{"compound": "free-standing (010)-oriented film of polar orthorhombic HfO₂ (Pmn21, 6 cation layers thick)", "system": "indexing cell: 3.4 × 5.1 × 3.8 Å, adsorbates: none", "method": "HSE06 on r2SCAN+rVV10 geometries", "remark": "not checked against measurements", "surface energy (mean of both faces) [J/m2]": 0.88, "energy relative to the bulk monoclinic (P21/c) phase [meV per cation]": 370.4, "energy of the crystal that it was cut from relative to the bulk monoclinic (P21/c) phase [meV per cation]": 135.6, "magnitude of the difference between its faces' vacuum levels [eV]": 0.00}
{"compound": "Ta", "space_group": "Im-3m", "system": "in biaxial tension in (100), equal strains in the plane, free along its normal", "method": "DFT-PBEsol", "mean in-plane true stress (at 0.8% biaxial strain) [GPa]": 1.94, "mean in-plane true stress (at 2% biaxial strain) [GPa]": 4.59, "mean in-plane true stress (at 3% biaxial strain) [GPa]": 6.31, "mean in-plane true stress (at 3.5% biaxial strain) [GPa]": 6.84, "mean in-plane true stress (at 4% biaxial strain) [GPa]": 6.92, "mean in-plane true stress (at 6% biaxial strain) [GPa]": 8.92}
{"compound": "the reaction Al(CH3)3* → Al(CH3)2* + CH3* on Mo(110) precovered with 5.3 Br per nm²", "system": "1.12 nm² cell", "method": "harmonic transition-state theory on r2SCAN+rVV10//rev-vdW-DF2", "remark": "the same calculation in rev-vdW-DF2 missed its lab check on clean surfaces' barriers; the layer rearranges into a higher form than its reference, and a lower one may exist; may be too fast, as any rise to the separated fragments isn't counted", "log10 of the reaction probability per collision from the gas (300 °C, if the layer doesn't block it)": 0.0}
{"compound": "beta-Ga₂O₃", "system": "interstitial C atom, charge +3, spin 1/2, about Cs symmetry, nucleus: Ga with 4 O at 1.79 to 1.97 Å, 2.4 Å from the atom with the most spin, mean of 2 alike", "method": "r2SCAN on HSE06 geometries", "remark": "this charge is never the stable one", "quadrupole coupling eQVzz/h of ⁶⁹Ga [MHz]": 41.5, "net spin on the atom (in its Voronoi cell) [electrons]": 0.010}
{"compound": "Si₀.₅Ge₀.₅(100)-2×1 with one Cl saturating the dangling bond of each dimer atom", "system": "etch step (*Ge)(*Si)(*SiCl)GeCl + Cl2(g) → (*Si)(*SiCl)GeCl2 + *GeCl (Cl2 breaking the Ge-Ge back bond), at the Ge that starts bonded to Cl at 2.16, Si at 2.40, Si at 2.47 and Ge at 2.44 Å, whose 2.44 Å bond breaks, 1.22 nm² cell", "method": "r2SCAN+rVV10", "remark": "not checked against measurements; one random arrangement of the alloy", "adsorption energy before reaction (negative if bound) [eV]": -0.20, "reaction energy (from the separated reactants to the product) [eV]": -1.37}
{"compound": "a-In-Zn-O (cation ratio In:Zn = 1:3)", "system": "Zn atom (bonded to 4 O; 3.44 Å from the defect) at interstitial H (charge +1; as a hydroxyl; nearest metals Zn at 2.5 Å, Zn at 2.5 Å, Zn at 2.5 Å, Zn at 2.6 Å and Zn at 2.7 Å)", "method": "DFT (r2SCAN)", "remark": "not checked against measurements; a learned potential made the glass; without the cell's charged background, about 0.2 eV higher per unit of positive charge; with the core hole its sign may differ", "initial-state Zn 1s binding-energy shift (relative to its element's mean in the defect-free film) [eV]": -0.38, "initial-state Zn 1s binding-energy shift (relative to the same atom without the defect) [eV]": 0.00}
{"compound": "parallel bilayer of SnS2 on H-MoTe2 sliding from AbA BcA to AbA CaB stacking", "system": "stacking sequence read from the bottom up, capital letters denote anions, lattice-matched by strain", "method": "r2SCAN+rVV10", "remark": "not checked against measurements; rough, as the gap is nearly or fully closed", "change in the electrostatic potential step (vacuum above minus below) [mV]": 168.0, "switchable 2D polarization (half the magnitude of the change in the vertical dipole per area) [pC/m]": 0.744, "interlayer binding energy (in AbA BcA stacking) [meV/Å²]": 19.07, "sliding barrier (out of AbA BcA stacking) [meV per unit cell]": 29.93, "sliding barrier per area (out of AbA BcA stacking) [meV/Å²]": 2.678, "sliding barrier (out of AbA CaB stacking) [meV per unit cell]": 5.52}
{"compound": "amorphous In-Ga-Zn-O (In:Ga:Zn = 3:1:2)", "system": "O atom (bonded to 3 In and 1 Ga; 3.04 Å from the defect) at interstitial H (charge -1; as H on metal; nearest metals In at 1.8 Å, Zn at 1.8 Å, In at 2.8 Å, Zn at 2.8 Å and Zn at 3.0 Å)", "method": "LAK on r2SCAN geometries", "remark": "such values missed their lab check; a learned potential made the glass; usually not the lowest form at this charge; includes a lasting rearrangement of the glass", "quadrupole coupling C_Q of ¹⁷O [MHz]": 3.28}